| crystal | system | method | remark | result |
|---|---|---|---|---|
| bare wurtzite ZnO(10-10) surface | Cl atom (in Cl3Si; bonded to Si; Cl-Si 2.07 Å; one of 2 alike) of the adsorbed product of the step Si2Cl6 → SiCl3* + SiCl3* (SiCl3 = trichlorosilyl), θ = 0.75 nm⁻² | PBEsol ΔSCF on r2SCAN+rVV10 geometries | not checked against measurements; the product may have lower forms | Cl 2p3/2 XPS chemical shift referenced to the Cl atom bonded to Si in the free Si2Cl6 molecule -1.91 eV |
| OH-terminated m-ZrO2(-111) (4.5 bridging OH nm⁻²) | Cl atom (in ClP; bonded to P; accepting an H bond from O) of reacted PCl3 (split into ClP (on O) and 2 × Cl (on Zr)), θ = 0.75 nm⁻² | HSE06 ΔSCF on r2SCAN+rVV10 geometries | not checked against measurements; other products may be lower | Cl 2p3/2 XPS chemical shift referenced to the Cl atom bonded to P in the free PCl3 molecule -2.96 eV |
| clean Si(111) 2×2, adatom/rest-atom reconstructed | Cl atom (bonded to Si of the surface) of reacted ZrCl4 (split into Cl3Zr (on Si) and Cl (on Si)), θ = 0.65 nm⁻² | HSE06 ΔSCF on r2SCAN+rVV10 geometries | not checked against measurements; the real surface's full reconstruction is left out; other products may be lower | Cl 2p3/2 XPS chemical shift referenced to the Cl atom bonded to Zr in the free ZrCl4 molecule -2.18 eV |
| Mo(110) with half a monolayer of O adsorbed at three-fold hollows in a (2×1) pattern | Cl atom (bonded to W; Cl-W 2.27 Å; one of 2 alike) of intact adsorbed WCl5, θ = 0.89 nm⁻² | RPBE ΔSCF on r2SCAN+rVV10 geometries | not checked against measurements; partly dissociated, with a bond stretched by over 18%; at best metastable, as a reacted form is lower; may include a change of magnetic state | BE(Cl 2p3/2) + Φ(adsorbate-free surface) − BE(Cl 2p3/2, Cl bonded to H in HCl gas) -4.38 eV |
| clean GaN(10-10) slab | Cl atom (in Cl4Si2; bonded to Si, and to Ga of the surface; one of 2 alike) of reacted Si2Cl6 (split into Cl4Si2 (on Ga and N) and 2 × Cl (on Ga)), θ = 1.01 nm⁻² | r2SCAN ΔSCF on r2SCAN+rVV10 geometries | not checked against measurements; other products may be lower | Cl 2p3/2 XPS chemical shift referenced to the Cl atom bonded to Si in the free Si2Cl6 molecule -1.16 eV; Cl 2p3/2 CLS in the initial-state approximation, relative to Cl bonded to Si in isolated Si2Cl6 molecules 0.50 eV; final-state contribution to the Cl 2p3/2 core-level shift relative to Cl bonded to Si in gas-phase Si2Cl6 -1.66 eV |
| clean (111) facet of bixbyite-structured In2O3 | Cl atom (in Cl3Zr; bonded to Zr) of reacted ZrCl4 (split into Cl3Zr (on In and O) and Cl (on In)), θ = 0.56 nm⁻² | r2SCAN ΔSCF on r2SCAN+rVV10 geometries | not checked against measurements; other products may be lower | Cl 2p3/2 XPS chemical shift referenced to the Cl atom bonded to Zr in the free ZrCl4 molecule -2.36 eV; Cl 2p3/2 CLS in the initial-state approximation, relative to Cl bonded to Zr in isolated ZrCl4 molecules -1.22 eV; final-state contribution to the Cl 2p3/2 core-level shift relative to Cl bonded to Zr in gas-phase ZrCl4 -1.14 eV |
| bare Cu(111) | Cl atom (bonded to 3 Cu of the surface) of reacted WO2Cl2 (split into ClO2W (on Cu) and Cl (on Cu)), coverage 1.14 per nm² | RPBE ΔSCF on r2SCAN+rVV10 geometries | not checked against measurements; other products may be lower | BE(Cl 2p3/2) + Φ(adsorbate-free surface) − BE(Cl 2p3/2, Cl bonded to W in WO2Cl2 gas) -3.78 eV |
| clean Ti(0001) surface | Cl atom (bonded to 3 Ti of the surface; one of 2 alike) of reacted HfCl4 (split into Cl2Hf (on Ti) and 2 × Cl (on Ti)), θ = 0.84 nm⁻² | PBEsol ΔSCF on r2SCAN+rVV10 geometries | not checked against measurements; other products may be lower | BE(Cl 2p3/2) + Φ(adsorbate-free surface) − BE(Cl 2p3/2, Cl bonded to Hf in HfCl4 gas) -2.03 eV |
| amorphous InGaZnO4 with 6.9 OH per nm² | Cl atom (in AlCl; bonded to Al; accepting an H bond from O) of the adsorbed product of the step O-H* + O-AlCl2* → (O)2AlCl* + HCl (earlier: AlCl3 monomer binds at O-H and loses Cl as HCl), coverage 0.86 per nm² | HSE06 ΔSCF on r2SCAN+rVV10 geometries | not checked against measurements; one small patch, and a learned potential made the glass; the surface is metastable, as it has a lower form; the product may have lower forms | Cl 2p3/2 XPS chemical shift referenced to the Cl atom bonded to Al in the free AlCl3 molecule -3.07 eV |
| hydroxyl-terminated α-Al2O3(0001) at a bridging OH coverage of 15.3 nm⁻² | Cl atom (in Cl3W; bonded to W; accepting an H bond from O; one of 3 alike) of the adsorbed product of the step O-H* + O-WCl4* → (O)2WCl3* + HCl (earlier: WCl5 binds at O-H and loses Cl as HCl), θ = 0.73 nm⁻² | r2SCAN ΔSCF on r2SCAN+rVV10 geometries | not checked against measurements; the product may have lower forms; less sure, as electrons probably drifted into a level that the hole pulls down | Cl 2p3/2 XPS chemical shift referenced to the Cl atom bonded to H in the free HCl molecule -5.06 eV; final-state contribution to the Cl 2p3/2 core-level shift relative to Cl bonded to H in gas-phase HCl -2.61 eV |
| bare C54-TiSi2(001) | Cl atom (bonded to Ti of the surface) of reacted SiMeCl3 (split into CH3Cl2Si (on Si and Ti) and Cl (on Ti)), coverage 0.64 per nm² | RPBE ΔSCF on r2SCAN+rVV10 geometries | not checked against measurements; the thin slab distorts; the surface is metastable, as it has a lower form; other products may be lower | core-level Cl 2p3/2 binding-energy shift (relative to Cl bonded to Si in gaseous SiMeCl3, after adding the adsorbate-free surface's work function) -4.34 eV |
| hydroxylated anatase TiO2 (001) facet with 4.7 singly coordinated OH groups per nm² | Cl atom (bonded to Ti; accepting an H bond from O; one of 2 alike) of intact adsorbed TiCl4, θ = 0.78 nm⁻² | HSE06 ΔSCF on r2SCAN+rVV10 geometries | not checked against measurements; the real surface's full reconstruction is left out; a bond of the surface opens | Cl 2p3/2 XPS chemical shift referenced to the Cl atom bonded to Ti in the free TiCl4 molecule -1.68 eV |
| bare RuAl(110) | Cl atom (in Cl4Ta; bonded to Ta; one of 2 alike) of reacted TaCl5 (split into Cl4Ta (on Al and Ru) and Cl (on Al and Ru)), coverage 1.00 per nm² | r2SCAN ΔSCF on r2SCAN+rVV10 geometries | not checked against measurements; other products may be lower | ΔEB(Cl 2p3/2) + Φ(adsorbate-free surface), relative to the average over 5 Cl bonded to Ta in gaseous TaCl5 -2.62 eV; initial-state part of the Cl 2p3/2 shift (relative to Cl bonded to Ta in gaseous TaCl5, a mean over 5 such atoms, after adding the adsorbate-free surface's work function) -0.61 eV; final-state (screening) part of the Cl 2p3/2 shift (relative to Cl bonded to Ta in gaseous TaCl5, a mean over 5 such atoms, after adding the adsorbate-free surface's work function) -2.01 eV |
| pristine am-HfO2 surface | Cl atom (bonded to Hf of the surface) of reacted HCl (split into Cl (on Hf) and H (on O)), θ = 0.84 nm⁻² | HSE06 ΔSCF on r2SCAN+rVV10 geometries | not checked against measurements; one small patch, and a learned potential made the glass; other products may be lower | Cl 2p3/2 XPS chemical shift referenced to the Cl atom bonded to H in the free HCl molecule -3.78 eV |
| clean AlN(10-10) slab | Cl atom (bonded to Cl, and to Al of the surface) of intact adsorbed Cl2, θ = 1.08 nm⁻² | r2SCAN ΔSCF on r2SCAN+rVV10 geometries | not checked against measurements; at best metastable, as a reacted form is lower; less sure, as electrons probably drifted into a level that the hole pulls down | Cl 2p3/2 binding energy shift relative to Cl bonded to Cl in gas-phase Cl2 -3.00 eV; final-state effect on the chlorine 2p3/2 core-level shift from chlorine bonded to another Cl atom in an isolated Cl2 molecule -2.74 eV |
| bare In0.5Ga0.5As(110) | Cl atom (bonded to In of the surface) of reacted HCl (split into Cl (on In) and H (on As)), coverage 0.69 per nm² | PBEsol ΔSCF on r2SCAN+rVV10 geometries | not checked against measurements; the alloy is an ordered stand-in; other products may be lower | Cl 2p3/2 XPS chemical shift referenced to the Cl atom bonded to H in the free HCl molecule -5.00 eV |
| dried non-crystalline SiO2 with strained, surface-exposed Si and free OH at an areal density of 1.4 nm⁻² | Cl atom (bonded to Ta; one of 5 alike) of intact adsorbed TaCl5, θ = 0.69 nm⁻² | HSE06 ΔSCF on r2SCAN+rVV10 geometries | not checked against measurements; one small patch, and a learned potential made the glass; the surface is metastable, as it has a lower form; at best metastable, as a reacted form is lower; a bond of the surface opens | Cl 2p3/2 BE shift from the 5-atom average of Cl bonded to Ta in gas-phase TaCl5 -2.83 eV |
| clean Au(111) surface | Cl atom (in Cl3Ti; bonded to Ti; one of 3 alike) of the adsorbed product of the step TiCl4 → TiCl3* + Cl*, θ = 0.86 nm⁻² | PBEsol ΔSCF on r2SCAN+rVV10 geometries | not checked against measurements; the real surface's full reconstruction is left out; the product may have lower forms | BE(Cl 2p3/2) + Φ(adsorbate-free surface) − BE(Cl 2p3/2, Cl bonded to Ti in TiCl4 gas) -2.51 eV |
| clean GaAs(110) slab | Cl atom (in Cl3Ti; bonded to Ti; one of 3 alike) of the adsorbed product of the step TiCl4 → TiCl3* + Cl*, θ = 0.74 nm⁻² | HSE06 ΔSCF on r2SCAN+rVV10 geometries | not checked against measurements; the product may have lower forms; less sure, as electrons probably drifted into a level that the hole pulls down | Cl 2p3/2 XPS chemical shift referenced to the Cl atom bonded to Ti in the free TiCl4 molecule -1.61 eV |
| clean Pd(111) surface | Cl atom (in Cl3Si; bonded to Si, and to Pd of the surface) of reacted SiHCl3 (split into Cl3Si (on Pd) and H (on Pd)), θ = 0.95 nm⁻² | r2SCAN ΔSCF on r2SCAN+rVV10 geometries | not checked against measurements; other products may be lower | BE(Cl 2p3/2) + Φ(adsorbate-free surface) − BE(Cl 2p3/2, Cl bonded to Si in SiHCl3 gas) -3.13 eV; Cl 2p3/2 BE shift, initial-state part (adsorbate-free surface WF added, reference: Cl bonded to Si in gas-phase SiHCl3) 0.11 eV; electronic relaxation part of the work-function-corrected chlorine 2p3/2 XPS shift vs. Cl attached to Si in SiHCl3 vapour (Φ of the adsorbate-free surface added) -3.24 eV |
| clean Pt(111) surface | Cl atom (in Cl3MoO; bonded to Mo) of the adsorbed product of the step MoOCl4 → MoOCl3* + Cl*, θ = 0.94 nm⁻² | r2SCAN ΔSCF on r2SCAN+rVV10 geometries | not checked against measurements; the program warned about the relaxation's electronic state; the product may have lower forms; a charge-transfer final state, so the main line may lie higher | BE(Cl 2p3/2) + Φ(adsorbate-free surface) − BE(Cl 2p3/2, Cl bonded to Mo in MoOCl4 gas) -2.34 eV; electronic relaxation part of the work-function-corrected chlorine 2p3/2 XPS shift vs. Cl attached to Mo in MoOCl4 vapour (Φ of the adsorbate-free surface added) -1.81 eV |